Computed values

With PBEsol+D3(BJ), we obtain for HNaSeZn (R-3m) a reciprocal of the direction-averaged inverse hole effective mass of 0.574 m_0.

Calculations on AlNbO6Pb2 (Fm-3m) with LAK yield a reciprocal of the direction-averaged inverse hole effective mass of 0.495 m_0.

With DFT (PBEsol), we obtain for AgAl3Li2Te6 (P31m) a reciprocal of the direction-averaged inverse hole effective mass of 0.360 m_0, a VRH shear modulus G of 14.60 GPa, a VRH-averaged elastic modulus E of 39.39 GPa, a highest Gamma-point phonon wavenumber of the calculated cell of 350.9 cm^-1, an alloy formation enthalpy from the P3m1 parent compounds AgAlTe2 and LiAlTe2 of -2.816 meV/atom and a Voigt-Reuss-Hill Poisson ratio ν_VRH of 0.349.

With r²SCAN+D4, we obtain for Cd4S3Te (Pmn2_1) a reciprocal of the direction-averaged inverse hole effective mass of 0.379 m_0.

Calculations on Br2ClTl3 (P-3m1) with WC (remark: doubtful) yield a reciprocal of the direction-averaged inverse hole effective mass of 0.460 m_0.

Calculations on ZnC4H4Se4 (C2) with DFT (PBEsol) (remark: doubtful) yield a reciprocal of the direction-averaged inverse hole effective mass of 1.871 m_0.

With DFT (PBEsol), we obtain for As3Ge2Mg2P (C2) a reciprocal of the direction-averaged inverse hole effective mass of 0.173 m_0, a VRH shear modulus G of 26.05 GPa, a VRH-averaged elastic modulus E of 68.23 GPa, a highest Gamma-point phonon wavenumber of the calculated cell of 357.4 cm^-1, an alloy formation enthalpy from the I-42d parent compounds MgGeP2 and MgGeAs2 of 1.811 meV/atom and a Voigt-Reuss-Hill Poisson ratio ν_VRH of 0.309.

With DFT (PBEsol), we obtain for CsNa2P (R-3m) (remark: doubtful: the gap is so narrow that the bands may be inverted) a reciprocal of the direction-averaged inverse hole effective mass of 0.242 m_0.

Calculations on AsBe4CsP2 (P4/mmm) with r2SCAN meta-GGA yield a reciprocal of the direction-averaged inverse hole effective mass of 0.320 m_0.

With r²SCAN+rVV10, we obtain for Al3N6Sc2Y (P3m1) a reciprocal of the direction-averaged inverse hole effective mass of 0.455 m_0.

With r2SCAN meta-GGA, we obtain for CdO2S2Zn3 (C2) a reciprocal of the direction-averaged inverse hole effective mass of 0.494 m_0, a highest Gamma-point phonon wavenumber of the calculated cell of 473.9 cm^-1 and an alloy formation enthalpy from the I-42d parent compounds Cd2OS and Zn2OS of 4.671 meV/atom.

With r2SCAN meta-GGA, we obtain for Ca2O6ScTa (I4/m) (remark: doubtful) a reciprocal of the direction-averaged inverse hole effective mass of 0.823 m_0.

With r2SCAN meta-GGA, we obtain for At3KRb2 (P-3m1) a reciprocal of the direction-averaged inverse hole effective mass of 0.983 m_0.

With DFT (PBEsol), we obtain for CdZn4SSe4 (R3m) a reciprocal of the direction-averaged inverse hole effective mass of 0.306 m_0, a VRH shear modulus G of 25.53 GPa, a VRH-averaged elastic modulus E of 67.53 GPa, an elastic stiffness constant C11 of 101.8 GPa and an elastic stiffness constant C12 of 44.22 GPa.

With r2SCAN meta-GGA, we obtain for Ge2Pb2SSeTe2 (Pm) (remark: doubtful) a reciprocal of the direction-averaged inverse hole effective mass of 0.370 m_0.

With r²SCAN+rVV10, we obtain for Tl3OCl (C2/m) a reciprocal of the direction-averaged inverse hole effective mass of 0.290 m_0.

Calculations on Si3GeS6Se2 (P1) with r²SCAN+D3(BJ) yield a reciprocal of the direction-averaged inverse hole effective mass of 1.657 m_0, a highest Gamma-point phonon wavenumber of the calculated cell of 595.3 cm^-1 and an alloy formation enthalpy from the Cm parent compounds Si2S3Se and Ge2S3Se of 2.919 meV/atom.

With mBEEF, we obtain for Be4SeTe3 (P-4m2) a reciprocal of the direction-averaged inverse hole effective mass of 0.327 m_0.

Calculations on AlScSe3SrTe (Aem2) with r2SCAN meta-GGA yield a reciprocal of the direction-averaged inverse hole effective mass of 0.674 m_0.

Calculations on O9Pb3Ti2Zr (P4mm) with r2SCAN meta-GGA yield a reciprocal of the direction-averaged inverse hole effective mass of 0.548 m_0.

With DFT (PBEsol), we obtain for Bi2Ca2SSr2 (I4/mmm) a reciprocal of the direction-averaged inverse hole effective mass of 0.185 m_0, a VRH shear modulus G of 25.19 GPa, a VRH-averaged elastic modulus E of 61.86 GPa, an elastic stiffness constant C11 of 91.41 GPa and an elastic stiffness constant C12 of 9.58 GPa.

With SOGGA, we obtain for Bi2CaGa2O7 (R32) a reciprocal of the direction-averaged inverse hole effective mass of 2.793 m_0.

With LMBJ, we obtain for ScInN2 (R3m) (remark: doubtful) a reciprocal of the direction-averaged inverse hole effective mass of 1.058 m_0.

With HSE06 hybrid DFT, we obtain for Li2O4PTl (I-42m) (remark: doubtful) a reciprocal of the direction-averaged inverse hole effective mass of 0.872 m_0.